Simulation summary

With r2SCAN meta-GGA, we obtain for a Ga atom (bonded to 5 O; 1.92 Å from the defect) at an O vacancy (charge +2; the missing O was bonded to 3 Ga; nearest metals Ga at 1.9 Å, Ga at 2.2 Å, Ga at 2.3 Å, Ga at 3.0 Å and Ga at 3.5 Å) in a-GaZnO (Ga:Zn = 5:1) (remark: not checked against measurements; a learned potential made the glass; without the cell's charged background, about 0.2 eV higher per unit of positive charge; with the core hole its sign may differ) an initial-state ΔBE(Ga 1s) vs. the Ga mean in the defect-free film of 0.20 eV and a change in the atom's initial-state Ga 1s binding energy on introducing the defect of 0.32 eV.

Calculations on a Ga atom (bonded to 5 O; 3.77 Å from the defect) at an O vacancy holding two H (charge +2; as one H on metal and a hydroxyl; the missing O was bonded to 3 Ga; nearest metals Ga at 1.8 Å, Ga at 1.8 Å, Ga at 2.3 Å, Ga at 2.9 Å and Ga at 3.3 Å) in glassy Ga₂O₃ with r2SCAN meta-GGA (remark: not checked against measurements; a learned potential made the glass; without the cell's charged background, about 0.2 eV higher per unit of positive charge; with the core hole its sign may differ) yield an initial-state ΔBE(Ga 1s) vs. the Ga mean in the defect-free film of -0.06 eV and a change in the atom's initial-state Ga 1s binding energy on introducing the defect of 0.09 eV.

Calculations on a Ga atom (bonded to 4 O; 2.61 Å from the defect) at an O vacancy (charge +2; the missing O was bonded to 2 Ga and 1 Zn; nearest metals Zn at 2.0 Å, Ga at 2.3 Å, Ga at 2.6 Å, In at 3.0 Å and Ga at 3.7 Å) in a-In–Ga–Zn–O with cation ratio In:Ga:Zn = 1:4:1 with r2SCAN meta-GGA (remark: not checked against measurements; a learned potential made the glass; includes a lasting rearrangement of the glass; without the cell's charged background, about 0.2 eV higher per unit of positive charge; with the core hole its sign may differ) yield an initial-state ΔBE(Ga 1s) vs. the Ga mean in the defect-free film of 0.30 eV and a change in the atom's initial-state Ga 1s binding energy on introducing the defect of 0.20 eV.

With r2SCAN meta-GGA, we obtain for a Ga atom (bonded to 4 O; 2.74 Å from the defect) at interstitial H (charge +1; as a hydroxyl; nearest metals In at 2.6 Å, In at 2.6 Å, Ga at 2.6 Å, Ga at 2.7 Å and In at 3.0 Å) in a-In–Ga–Zn–O with cation ratio In:Ga:Zn = 3:2:1 (remark: not checked against measurements; a learned potential made the glass; without the cell's charged background, about 0.2 eV higher per unit of positive charge; with the core hole its sign may differ) an initial-state ΔBE(Ga 1s) vs. the Ga mean in the defect-free film of -0.24 eV and a change in the atom's initial-state Ga 1s binding energy on introducing the defect of 0.22 eV.

With r2SCAN meta-GGA, we obtain for a Ga atom (bonded to 5 O; 3.38 Å from the defect) at an O vacancy holding one H (charge -1; as H on metal; the missing O was bonded to 1 In and 2 Ga; nearest metals Ga at 1.4 Å, Ga at 1.6 Å, In at 2.4 Å, Ga at 2.8 Å and Ga at 3.4 Å) in a-InGaO (In:Ga = 1:5) (remark: not checked against measurements; a learned potential made the glass; metals trap two of the electrons, and in HSE06 such forms are almost never as stable as charge +1; without the cell's charged background, about 0.2 eV higher per unit of positive charge; with the core hole its sign may differ) an initial-state ΔBE(Ga 1s) vs. the Ga mean in the defect-free film of -0.76 eV and a change in the atom's initial-state Ga 1s binding energy on introducing the defect of -0.27 eV.

With r2SCAN meta-GGA, we obtain for a Ga atom (neighbours O at 1.83, 1.98, 2.10 and 2.21 Å; H at 1.56 Å; nearest metal Ga at 2.95 Å; 1.56 Å from the defect) at an O vacancy holding two H (charge 0; as two H on metals; the missing O was bonded to 3 Ga; nearest metals Ga at 1.9 Å, Ga at 2.3 Å, Ga at 2.4 Å, Ga at 2.9 Å and Ga at 3.0 Å) in a-InGaO (In:Ga = 1:2) (remark: not checked against measurements; a learned potential made the glass; with the core hole its sign may differ) an initial-state ΔBE(Ga 1s) vs. the Ga mean in the defect-free film of 0.02 eV and a change in the atom's initial-state Ga 1s binding energy on introducing the defect of -0.10 eV.

Calculations on a Ga atom (bonded to 4 O; 3.58 Å from the defect) at an O vacancy (charge +2; the missing O was bonded to 2 In and 1 Ga; nearest metals In at 2.1 Å, In at 2.7 Å, Ga at 3.0 Å, Ga at 3.0 Å and Ga at 3.2 Å) in a-InGaO (In:Ga = 1:1) with r2SCAN meta-GGA (remark: not checked against measurements; a learned potential made the glass; includes a lasting rearrangement of the glass; without the cell's charged background, about 0.2 eV higher per unit of positive charge; with the core hole its sign may differ) yield an initial-state ΔBE(Ga 1s) vs. the Ga mean in the defect-free film of -0.09 eV and a change in the atom's initial-state Ga 1s binding energy on introducing the defect of -0.23 eV.

With r2SCAN meta-GGA, we obtain for a Ga atom (bonded to 5 O; 3.73 Å from the defect) at interstitial H (charge -1; as a hydroxyl; nearest metals Ga at 2.5 Å, In at 2.6 Å, In at 2.7 Å, Ga at 2.8 Å and In at 3.5 Å) in a-InGaO (In:Ga = 2:1) (remark: not checked against measurements; a learned potential made the glass; it may ionize in a larger cell; metals trap two of the electrons, and in HSE06 such forms are almost never as stable as charge +1; without the cell's charged background, about 0.2 eV higher per unit of positive charge; with the core hole its sign may differ) an initial-state ΔBE(Ga 1s) vs. the Ga mean in the defect-free film of 0.11 eV and a change in the atom's initial-state Ga 1s binding energy on introducing the defect of -0.06 eV.

Calculations on a Ga atom (bonded to 4 O; 3.78 Å from the defect) at an O vacancy (charge 0; the missing O was bonded to 1 Ga and 2 Zn; nearest metals Ga at 1.4 Å, Zn at 1.5 Å, Zn at 1.8 Å, Ga at 3.3 Å and Ga at 3.4 Å) in a-GaZnO (Ga:Zn = 1:1) with r2SCAN meta-GGA (remark: not checked against measurements; a learned potential made the glass; with the core hole its sign may differ) yield an initial-state ΔBE(Ga 1s) vs. the Ga mean in the defect-free film of 0.27 eV and a change in the atom's initial-state Ga 1s binding energy on introducing the defect of -0.16 eV.

Calculations on a Ga atom (bonded to 4 O; 2.67 Å from the defect) at interstitial H (charge -1; as H on metal; nearest metals Zn at 1.6 Å, In at 2.2 Å, Zn at 2.6 Å, Ga at 2.7 Å and Ga at 3.1 Å) in a-In–Ga–Zn–O with cation ratio In:Ga:Zn = 1:3:6 with r2SCAN meta-GGA (remark: not checked against measurements; a learned potential made the glass; usually not the lowest form at this charge; includes a lasting rearrangement of the glass; without the cell's charged background, about 0.2 eV higher per unit of positive charge; with the core hole its sign may differ) yield an initial-state ΔBE(Ga 1s) vs. the Ga mean in the defect-free film of -0.03 eV and a change in the atom's initial-state Ga 1s binding energy on introducing the defect of 0.06 eV.